Within DFT-HSE06, MoN2 (P63/mmc) is found to have a theoretical band gap of 1.6 eV.
MnTcO4 (P21/c) was studied in DFT-r2SCAN, where its volume equals 10 Å³/atom.
Within DFT-r2SCAN, La<sub>2</sub>TiO<sub>4</sub> (I4/mmm) is found to have a net moment of 0.0 μB/atom.
Within r²SCAN+U, TlMnO<sub>4</sub> (Pnma) is found to have a density of 5.73 g/cm³ and an energy above competing phases of 260 meV/atom.